First-principles data

Formula; Symmetry; Theory; Result
ordered Cd₀.₂Zn₀.₈Te₀.₈Se₀.₂; Imm2; r2SCAN + spin-orbit coupling; intrinsic carrier concentration n_i at T = 900 K 3.3e+15 per cm³
Zn₃GeTe₂F₆; C2; r2SCAN; effective LO phonon energy ħω_LO 30 meV